Relaxed structures from a DFT study of CH3COH adsorbed on Pt(111)

They can include metastable forms and reference structures, such as a clean host or a free molecule. Learned potentials proposed many of the starting structures, and made any amorphous part.

A slab (C2H4OPt76), relaxed in rev-vdW-DF2 with the first 38 atoms held:
83
Lattice="12.1874 0 0 -6.0937 10.5546 0 0 0 25" pbc="T T F"
Pt 0 0 6
Pt 4.811 0.555 6
Pt 9.622 1.111 6
Pt 2.245 1.667 6
Pt 7.056 2.222 6
Pt -0.321 2.777 6
Pt 4.49 3.333 6
Pt 9.301 3.889 6
Pt 1.924 4.444 6
Pt 6.735 5 6
Pt -0.641 5.555 6
Pt 4.169 6.111 6
Pt -3.207 6.666 6
Pt 1.604 7.222 6
Pt 6.414 7.777 6
Pt -0.962 8.333 6
Pt 3.849 8.888 6
Pt -3.528 9.444 6
Pt 1.283 9.999 6
Pt 3.207 0.37 8.283
Pt 8.018 0.926 8.283
Pt 0.641 1.481 8.283
Pt 5.452 2.037 8.283
Pt 10.263 2.592 8.283
Pt 2.886 3.148 8.283
Pt 7.697 3.703 8.283
Pt 0.321 4.259 8.283
Pt 5.132 4.814 8.283
Pt -2.245 5.37 8.283
Pt 2.566 5.925 8.283
Pt 7.377 6.481 8.283
Pt 0 7.036 8.283
Pt 4.811 7.592 8.283
Pt -2.566 8.147 8.283
Pt 2.245 8.703 8.283
Pt -5.132 9.258 8.283
Pt -0.321 9.814 8.283
Pt 4.49 10.369 8.283
Pt 1.603 0.187 10.54
Pt 6.425 0.745 10.537
Pt 11.226 1.299 10.545
Pt 3.851 1.854 10.54
Pt 1.275 2.968 10.535
Pt 6.101 3.517 10.542
Pt 3.531 4.63 10.54
Pt 0.959 5.738 10.535
Pt 5.785 6.291 10.536
Pt -1.6 6.852 10.541
Pt 3.213 7.408 10.538
Pt -4.166 7.958 10.533
Pt 0.646 8.52 10.542
Pt 5.456 9.073 10.542
Pt -1.921 9.631 10.54
Pt 2.89 10.187 10.534
Pt 8.674 2.423 10.586
Pt -1.309 4.073 10.596
Pt 8.357 5.164 10.589
Pt 0.011 0.012 12.839
Pt 4.817 0.57 12.831
Pt 9.638 1.092 12.848
Pt 2.26 1.68 12.831
Pt 7.048 2.221 12.83
Pt -0.285 2.779 12.835
Pt 4.497 3.349 12.834
Pt 1.938 4.458 12.833
Pt 6.72 5.026 12.832
Pt -0.609 5.589 12.832
Pt 4.175 6.129 12.834
Pt -3.203 6.715 12.823
Pt 1.621 7.236 12.832
Pt 6.423 7.794 12.835
Pt -0.949 8.352 12.836
Pt 3.858 8.897 12.836
Pt -3.519 9.468 12.832
Pt 1.295 10.013 12.835
Pt 9.318 3.918 13.065
H 9.5 1.925 14.937
C 9.302 3.807 14.985
O 9.411 2.675 15.618
H 8.284 5.562 15.616
H -2.146 5.646 15.722
C 9.178 4.981 15.891
H 9.135 4.667 16.943

A slab (C2H4OPt76), relaxed in rev-vdW-DF2 with the first 38 atoms held:
83
Lattice="12.1874 0 0 -6.0937 10.5546 0 0 0 25" pbc="T T F"
Pt 0 0 6
Pt 4.811 0.555 6
Pt 9.622 1.111 6
Pt 2.245 1.667 6
Pt 7.056 2.222 6
Pt -0.321 2.777 6
Pt 4.49 3.333 6
Pt 9.301 3.889 6
Pt 1.924 4.444 6
Pt 6.735 5 6
Pt -0.641 5.555 6
Pt 4.169 6.111 6
Pt -3.207 6.666 6
Pt 1.604 7.222 6
Pt 6.414 7.777 6
Pt -0.962 8.333 6
Pt 3.849 8.888 6
Pt -3.528 9.444 6
Pt 1.283 9.999 6
Pt 3.207 0.37 8.283
Pt 8.018 0.926 8.283
Pt 0.641 1.481 8.283
Pt 5.452 2.037 8.283
Pt 10.263 2.592 8.283
Pt 2.886 3.148 8.283
Pt 7.697 3.703 8.283
Pt 0.321 4.259 8.283
Pt 5.132 4.814 8.283
Pt -2.245 5.37 8.283
Pt 2.566 5.925 8.283
Pt 7.377 6.481 8.283
Pt 0 7.036 8.283
Pt 4.811 7.592 8.283
Pt -2.566 8.147 8.283
Pt 2.245 8.703 8.283
Pt -5.132 9.258 8.283
Pt -0.321 9.814 8.283
Pt 4.49 10.369 8.283
Pt 1.607 0.188 10.534
Pt 6.414 0.742 10.54
Pt 11.236 1.3 10.537
Pt 3.849 1.854 10.545
Pt 8.661 2.41 10.54
Pt 6.086 3.524 10.535
Pt -1.276 4.072 10.542
Pt 8.342 5.186 10.54
Pt 5.77 6.293 10.535
Pt -1.592 6.847 10.536
Pt 3.211 7.408 10.541
Pt -4.163 7.963 10.538
Pt 0.644 8.514 10.533
Pt 5.457 9.075 10.542
Pt -1.921 9.629 10.542
Pt 2.89 10.187 10.54
Pt 1.298 2.979 10.586
Pt 3.502 4.629 10.596
Pt 0.98 5.719 10.589
Pt 0.012 0.014 12.835
Pt 4.821 0.568 12.839
Pt 9.627 1.125 12.831
Pt 2.261 1.647 12.848
Pt 7.071 2.235 12.831
Pt -0.329 2.777 12.83
Pt 4.526 3.334 12.835
Pt 9.308 3.905 12.835
Pt 6.749 5.013 12.834
Pt -0.657 5.581 12.832
Pt 4.202 6.144 12.832
Pt -3.202 6.685 12.834
Pt 1.608 7.271 12.823
Pt 6.432 7.792 12.832
Pt -0.954 8.35 12.835
Pt 3.862 8.907 12.837
Pt -3.519 9.453 12.836
Pt 1.292 10.024 12.832
Pt 1.941 4.474 13.065
H 2.131 2.483 14.935
C 1.926 4.364 14.985
O 2.041 3.233 15.618
H 0.849 6.064 15.65
H 2.6 6.249 15.683
C 1.786 5.536 15.89
H 1.798 5.226 16.944

A slab (C2H4OPt76), relaxed in rev-vdW-DF2 with the first 38 atoms held:
83
Lattice="12.1874 0 0 -6.0937 10.5546 0 0 0 25" pbc="T T F"
Pt 0 0 6
Pt 4.811 0.555 6
Pt 9.622 1.111 6
Pt 2.245 1.667 6
Pt 7.056 2.222 6
Pt -0.321 2.777 6
Pt 4.49 3.333 6
Pt 9.301 3.889 6
Pt 1.924 4.444 6
Pt 6.735 5 6
Pt -0.641 5.555 6
Pt 4.169 6.111 6
Pt -3.207 6.666 6
Pt 1.604 7.222 6
Pt 6.414 7.777 6
Pt -0.962 8.333 6
Pt 3.849 8.888 6
Pt -3.528 9.444 6
Pt 1.283 9.999 6
Pt 3.207 0.37 8.283
Pt 8.018 0.926 8.283
Pt 0.641 1.481 8.283
Pt 5.452 2.037 8.283
Pt 10.263 2.592 8.283
Pt 2.886 3.148 8.283
Pt 7.697 3.703 8.283
Pt 0.321 4.259 8.283
Pt 5.132 4.814 8.283
Pt -2.245 5.37 8.283
Pt 2.566 5.925 8.283
Pt 7.377 6.481 8.283
Pt 0 7.036 8.283
Pt 4.811 7.592 8.283
Pt -2.566 8.147 8.283
Pt 2.245 8.703 8.283
Pt -5.132 9.258 8.283
Pt -0.321 9.814 8.283
Pt 4.49 10.369 8.283
Pt 1.607 0.196 10.541
Pt 11.206 1.306 10.545
Pt 1.287 2.963 10.545
Pt -1.283 4.07 10.537
Pt 8.348 5.187 10.527
Pt 0.988 5.727 10.543
Pt 5.773 6.303 10.527
Pt -1.586 6.846 10.535
Pt 3.216 7.399 10.539
Pt -4.167 7.967 10.539
Pt 0.654 8.519 10.541
Pt 5.449 9.087 10.536
Pt -1.921 9.619 10.514
Pt 2.883 10.192 10.544
Pt 6.428 0.758 10.563
Pt 3.856 1.871 10.564
Pt 8.62 2.414 10.593
Pt 6.09 3.507 10.578
Pt 3.563 4.599 10.593
Pt 0 0.027 12.829
Pt 4.797 0.51 12.77
Pt 9.601 1.143 12.848
Pt 2.253 1.684 12.843
Pt -0.305 2.797 12.834
Pt 9.328 3.909 12.839
Pt 6.775 5.086 12.774
Pt -0.616 5.568 12.83
Pt 4.179 6.139 12.84
Pt -3.177 6.694 12.826
Pt 1.621 7.228 12.835
Pt 6.418 7.825 12.826
Pt -0.942 8.333 12.827
Pt 3.852 8.919 12.832
Pt -3.524 9.461 12.829
Pt 1.291 10.012 12.841
Pt 1.966 4.447 12.851
Pt 7.043 2.276 13.065
Pt 4.544 3.353 13.065
C 5.799 2.821 14.675
H 5.044 1.062 14.899
H 6.663 4.807 15.037
O 5.368 1.819 15.466
C 6.272 3.93 15.585
H 7.072 3.544 16.236
H 5.43 4.263 16.213

A slab (C2H4OPt76), relaxed in rev-vdW-DF2 with the first 38 atoms held:
83
Lattice="12.1874 0 0 -6.0937 10.5546 0 0 0 25" pbc="T T F"
Pt 0 0 6
Pt 4.811 0.555 6
Pt 9.622 1.111 6
Pt 2.245 1.667 6
Pt 7.056 2.222 6
Pt -0.321 2.777 6
Pt 4.49 3.333 6
Pt 9.301 3.889 6
Pt 1.924 4.444 6
Pt 6.735 5 6
Pt -0.641 5.555 6
Pt 4.169 6.111 6
Pt -3.207 6.666 6
Pt 1.604 7.222 6
Pt 6.414 7.777 6
Pt -0.962 8.333 6
Pt 3.849 8.888 6
Pt -3.528 9.444 6
Pt 1.283 9.999 6
Pt 3.207 0.37 8.283
Pt 8.018 0.926 8.283
Pt 0.641 1.481 8.283
Pt 5.452 2.037 8.283
Pt 10.263 2.592 8.283
Pt 2.886 3.148 8.283
Pt 7.697 3.703 8.283
Pt 0.321 4.259 8.283
Pt 5.132 4.814 8.283
Pt -2.245 5.37 8.283
Pt 2.566 5.925 8.283
Pt 7.377 6.481 8.283
Pt 0 7.036 8.283
Pt 4.811 7.592 8.283
Pt -2.566 8.147 8.283
Pt 2.245 8.703 8.283
Pt -5.132 9.258 8.283
Pt -0.321 9.814 8.283
Pt 4.49 10.369 8.283
Pt 1.599 0.171 10.539
Pt 11.216 1.277 10.535
Pt 8.661 2.394 10.533
Pt 1.298 2.936 10.54
Pt 6.085 3.509 10.531
Pt -1.279 4.057 10.532
Pt 3.527 4.606 10.538
Pt 8.337 5.173 10.536
Pt 0.963 5.721 10.541
Pt 5.762 6.289 10.536
Pt 3.199 7.397 10.539
Pt -4.176 7.952 10.539
Pt 5.429 9.066 10.542
Pt 6.41 0.723 10.563
Pt 3.873 1.807 10.593
Pt -1.597 6.852 10.554
Pt 0.646 8.518 10.562
Pt -1.921 9.628 10.564
Pt 2.847 10.173 10.584
Pt 9.633 1.101 12.842
Pt 2.262 1.636 12.846
Pt 7.079 2.279 12.794
Pt -0.313 2.747 12.827
Pt 4.483 3.344 12.845
Pt 9.309 3.875 12.834
Pt 1.928 4.409 12.84
Pt 6.714 5.006 12.829
Pt -0.633 5.479 12.842
Pt 4.152 6.106 12.835
Pt -3.256 6.626 12.839
Pt 1.602 7.184 12.828
Pt 6.384 7.769 12.83
Pt -1.017 8.184 12.811
Pt 3.814 8.882 12.846
Pt -3.553 9.421 12.821
Pt 6.087 10.539 12.832
Pt 4.83 0.569 12.992
Pt 1.266 10.022 12.985
C -0.114 10.345 14.486
O -0.685 9.118 14.948
H 6.84 1.588 15.326
H -0.034 8.644 15.511
C 6.398 0.638 15.66
H 7.15 0.103 16.268
H 5.519 0.849 16.29
